Simulation summary

With r2SCAN with HSE06 band edges, we obtain for O$_{\mathrm{i}}$ in scheelite-type CaSeO$_{4}$ a unpaired electrons (charge +2) of 2, a unpaired electrons (charge +1) of 1, a unpaired electrons (charge 0) of 0.00 and a unpaired electrons (charge -2) of 0.00.

With HSE, we obtain for Li$_{\mathrm{Hg}}$ in InHgAsSe [R3m] a transition level above valence band (0/-1) of 0.02 eV and a transition level below conduction band (0/-1) of 0.18 eV.

Calculations on interstitial vanadium diffusion in BAs (zinc-blende, singly positive, unpaired electrons: 2) with r²SCAN (remark: this method missed its lab check) yield a migration barrier (in all three dimensions) of 2.56 eV.

Calculations on Ho$_{\mathrm{Mg}}$ in Mg$_{2}$SiO$_{4}$ [Cmc2$_{1}$] (site 4a at 0 0.11 0) with r2SCAN with HSE06 band edges (remark: 4f levels left out) yield a transition level above valence band (+1/-1) of 5.78 eV and a transition level below conduction band (+1/-1) of 0.96 eV.

Calculations on N on O's site in zircon-type ScAsO4 [I41/amd] with HSE (remark: further charges may be stable) yield a transition level above valence band (0/-1) of 2.71 eV and a transition level below conduction band (0/-1) of 3.29 eV.

With r2SCAN+rVV10, we obtain for the (1110) facet of ordered Mg$_{0.4}$Cd$_{0.2}$Zn$_{0.4}$Te [I$\bar{4}$m2] (Mg$_{2}$CdZn$_{2}$Te$_{5}$ termination above Mg$_{2}$CdZn$_{2}$Te$_{5}$, from the bulk band edges) an ionization potential of 5.60 eV.

Calculations on the (010) facet of BeGeN$_{2}$ [Pna2$_{1}$] (BeGeN$_{2}$ termination above BeGeN$_{2}$) with r²SCAN yield a filled surface states above valence top of 0.15 eV, an empty surface states below conduction bottom of 0.95 eV and a tensile surface stress averaged over directions of -0.8 N/m.

With r²SCAN, we obtain for a substitutionally disordered alloy of Ge$_{0.976}$Zr$_{0.024}$O$_{2}$ [P4$_{2}$/mnm] a formation energy of -1.85 eV/atom.

Calculations on the (100) facet of Ga$_{4}$CuIr$_{3}$Sr$_{2}$ [P$\bar{4}$m2] (SrIrCuGa$_{2}$ termination above SrIr$_{2}$Ga$_{2}$ and, on the other side, SrIr$_{2}$Ga$_{2}$ termination above SrIrCuGa$_{2}$) with r²SCAN yield a mean surface energy of 1.12 J/m² and a mean tensile surface stress averaged over directions of 0.8 N/m.

When Al3Ta (phase not stated) is measured, the work function is 3 eV (1500 K, approximate). Calculations on the (001) facet of D022 Al$_{3}$Ta (TaAl termination above 2 Al) with r²SCAN yield a work function of 4.52 eV.

Calculations on As$_{\mathrm{i}}$ in monoclinic As$_{2}$Se$_{3}$ [P2$_{1}$/c] with r2SCAN+rVV10 with HSE06 band edges (remark: further charges may be stable) yield a zero phonon line (electron capture at charge +2) of 1.50 eV, a relaxation energy (electron capture at charge +2) of 0.50 eV, an emission peak if radiative (electron capture at charge +2) of 1.00 eV and an emission width at 300 K (electron capture at charge +2) of 0.38 eV.

With r2SCAN with HSE06 band edges, we obtain for v$_{\mathrm{Ba}}$ in Al$_{4}$BaS$_{7}$ [Pmn2$_{1}$] (remark: further charges may be stable) an emission width at 300 K (electron capture at charge -1) of 0.44 eV.

Calculations on v$_{\mathrm{Nb}}$ in wolframite-type NbInO$_{4}$ with r2SCAN with HSE06 band edges (remark: further charges may be stable) yield a zero phonon line (electron capture at charge -4) of 2.17 eV, a relaxation energy (electron capture at charge -4) of 1.26 eV, a mean phonon energy (electron capture at charge -4) of 46 meV, a lower bound on the Huang Rhys factor (electron capture at charge -4) of 27.5, a classical barrier to nonradiative capture (electron capture at charge -4) of 0.17 eV and an emission peak if radiative (electron capture at charge -4) of 0.92 eV.

With r2SCAN+U, we obtain for Ni and V on each other's sites in Ni2V2O7 [P21/c] (charge: 0) an energy to exchange two nearby atoms of 2.78 eV.

With HSE, we obtain for Mg$_{\mathrm{Y}}$ in CuY$_{3}$GeS$_{7}$ [P6$_{3}$] (remark: further charges may be stable) a transition level above valence band (0/-1) of 0.52 eV and a transition level below conduction band (0/-1) of 2.34 eV.

Calculations on the (100) facet of PdNa$_{2}$F$_{4}$ [P2$_{1}$/c] (Na termination above 2 F) with r²SCAN yield a tensile surface stress averaged over directions of -0.1 N/m.

Calculations on the Ga$_{\mathrm{In}}$-Al$_{\mathrm{In}}$ complex in cubic In$_{2}$O$_{3}$ with r²SCAN yield a transition level above valence band (+1/0) of 0.04 eV.

Calculations on the (10$\bar{1}$) facet of BiCaO$_{2}$F [P2$_{1}$/m] (O termination above CaBi, from the bulk band edges) with r²SCAN yield an ionization potential of 5.13 eV.

With r2SCAN+U, we obtain for the (10$\bar{1}$) facet of CrAgF$_{4}$ [P2$_{1}$/c] (F termination above F and AgCr, from the bulk band edges) an electron affinity of 4.58 eV.

With r2SCAN with HSE06 band edges, we obtain for Mn$_{\mathrm{Mg}}$ in MgMoO$_{4}$·H$_{2}$O [P$\bar{1}$] an emission width at 300 K (electron capture at charge +1) of 0.75 eV.

Calculations on the La$_{\mathrm{Hf}}$-Ba$_{\mathrm{Hf}}$ complex in baddeleyite-type HfO$_{2}$ with PBE0 (remark: the host may rearrange around Ba_Hf–La_Hf(-1); the host may rearrange around Ba_Hf(0)) yield a binding energy (positive if they attract) (Ba_Hf(0) + La_Hf(-1) → Ba_Hf–La_Hf(-1)) of 0.25 eV.

Calculations on B on C's site in MgB2C2 [Cmce] (site 8f at 0 0.08 0.77, in the growth that favours it most) with r2SCAN with HSE06 band edges (remark: further charges may be stable) yield a formation energy with Fermi level at valence band top (charge 0) of 1.98 eV and a formation energy with Fermi level at valence band top (charge -1) of 2.72 eV.

Calculations on S$_{\mathrm{i}}$ in chalcopyrite GaCuS$_{2}$ (in the growth that favours it most) with r2SCAN with HSE06 band edges yield a formation energy with Fermi level in mid gap of 2.36 eV.

With r2SCAN+rVV10 with HSE06 band edges, we obtain for interstitial Al in Sr3AlSb3 [Cmce] a transition level above valence band (+3/+2) of 0.33 eV, a transition level below conduction band (+3/+2) of 0.70 eV, a transition level above valence band (+2/+1) of 0.45 eV, a transition level below conduction band (+2/+1) of 0.58 eV, a transition level above valence band (+1/0) of 1.00 eV and a transition level below conduction band (+1/0) of 0.02 eV.

With r2SCAN with HSE06 band edges, we obtain for F$_{\mathrm{S}}$ in Al$_{2}$BiS$_{4}$ [P4/nnc] a unpaired electrons (charge +1) of 0.00, a unpaired electrons (charge 0) of 1 and a unpaired electrons (charge -1) of 0.00.

With r2SCAN with HSE06 band edges, we obtain for C$_{\mathrm{Sb}}$ in half-Heusler NiScSb (in the growth that favours it most) a formation energy with Fermi level at valence band top (charge +1) of 4.37 eV, a formation energy with Fermi level at valence band top (charge 0) of 3.94 eV and a formation energy with Fermi level at valence band top (charge -1) of 3.96 eV.

With HSE, we obtain for O$_{\mathrm{As}}$ in luzonite-type In$_{0.75}$Ga$_{0.25}$As [P$\bar{4}$3m] a transition level above valence band (+1/0) of 0.58 eV and a transition level below conduction band (+1/0) of 0.00 eV.

With r2SCAN with HSE06 band edges, we obtain for O$_{\mathrm{i}}$ in Sn$_{2}$BaO$_{3}$ [C2/c] (in the growth that favours it most) (remark: further charges may be stable) a formation energy with Fermi level in mid gap of 0.99 eV.

With r2SCAN with HSE06 band edges, we obtain for Al vacancy in AlGeO3 [P-31m] (in the growth that favours it most) a formation energy with Fermi level in mid gap of 6.52 eV.

Calculations on Mg$_{\mathrm{i}}$ in ordered Mg$_{0.5}$Zn$_{0.5}$S [Pmc2$_{1}$] (in the growth that favours it most) with r2SCAN with HSE06 band edges yield a formation energy with Fermi level in mid gap of 1.48 eV.

Calculations on O$_{\mathrm{Te}}$ in IrSbTe [P2$_{1}$3] (in the growth that favours it most) with r2SCAN with HSE06 band edges yield a formation energy with Fermi level at valence band top (charge 0) of 2.36 eV.

Calculations on v$_{\mathrm{Ga}}$ in β-Ga$_{2}$O$_{3}$ [C2/m] with HSE (remark: v_Ga(+1) can rearrange into a lower defect; the host may rearrange around v_Ga(+1); v_Ga can rearrange into a lower defect) yield a transition level above valence band (+1/-1) of 1.54 eV and a transition level below conduction band (+1/-1) of 2.64 eV.